Computed values

PdAg (P-6m2, #187) / HSE06 / calculated band gap: 0.00 eV
YTaN2 (Pnma) / HSE12s+SOC / calculated band gap: 0.00 eV
Zr₄ZnInC₂ (P-6m2, #187) / BEEF-vdW / calculated band gap: 0.00 eV
ZrNbRu₂ (Fm-3m, #225) / HSE06 / calculated band gap: 0.00 eV
KInO₂ (P6₃/mmc, #194), (11-20) surface plane, slab thickness = 6.6 Å / HISS / calculated band gap: 4.01 eV
SiSe (C2/m, #12) / HISS / calculated band gap: 0.88 eV
Ir₅Pt (P4/mmm, #123) / WC / calculated band gap: 0.00 eV
SrCu4Sn2 (I4/mcm), (101) surface, 14.0 Å film / HSE06 / calculated band gap: 0.00 eV
Zr2AgAl2 (P4/mbm), (100) surface, 13.2 Å film / HSE06 / calculated band gap: 0.00 eV
Ti₂GaN MAX phase, (10-10) surface plane, slab thickness = 10.3 Å / r²SCAN / calculated band gap: 0.00 eV
Ag₆Cu (R-3m, #166), (11-20) surface plane, slab thickness = 5.7 Å / r²SCAN / calculated band gap: 0.00 eV
YPtAg, (010) surface slab, ca. 14 Å thick, in the ordered crystal's own setting, outermost Y sites occupied by Lu / PBEsol / calculated band gap: 0.00 eV
HfTiV₂Se₈ (C2/m, #12) / rVV10 / calculated band gap: 0.00 eV
Sr₂Ni₄Mg₃Zn₃ (Cmmm, #65) / r²SCAN-L / calculated band gap: 0.00 eV
Cr₂Ag₂SbS₆ (C2/m, #12) / HSE06 / calculated band gap: 0.64 eV
Sc5PdGa4 (P4/mmm) / r²SCAN+SOC / calculated band gap: 0.00 eV
Sr₂BiI, (11-20) surface slab, thickness t ≈ 10 Å (ordered-cell indices) / PBEsol / calculated band gap: 0.81 eV
Y₄AgIn (P4/mmm, #123) / HISS / calculated band gap: 0.00 eV
Sn₂GeSi (I-42d, #122), (1 1 0) surface plane, 6.4 Å thick hydrogen-passivated film / HSE06 / calculated band gap: 1.81 eV
RuRh2Ga3 (P-3m1), (10-10) surface, 11.0 Å film / HSE06 / calculated band gap: 0.00 eV
CuAg6Pd5Sn4 (Fmm2) / HSE06 / calculated band gap: 0.00 eV
ZrNH (F-43m, #216), (1 1 0) surface plane, slab thickness = 3.5 Å / HSE06 / calculated band gap: 3.37 eV
Pt9Li2Ag (P-3m1) / r²SCAN / calculated band gap: 0.00 eV
HfZr2TiN4 (P-6m2), (11-20) surface, 6.2 Å film / optB88-vdW / calculated band gap: 0.00 eV